Calculations on the (11-20) surface of Sr2PdAl in R3m (8.7 Å film) with HSE06 yield a work function of 2.91 eV.